First-principles data

glassy SiO2, one Ar atom, lowest-energy site in one cell, centered 3.05 Å from the nearest atom of the pristine glass, shortest contact Ar–O 3.10 Å / r²SCAN+rVV10 (remark: not checked against measurements; a learned potential made the glass) / solution energy (from the free gas, negative if bound): -0.22 eV / zero-point correction to the solution energy: 0.01 eV
NbB2 (niobium diboride) in P6/mmm, point defect Cu_Nb / r2SCAN (remark: not checked against measurements; the ideal crystal is unstable in this method) / solution energy (against bulk Cu and bulk Nb): 2.68 eV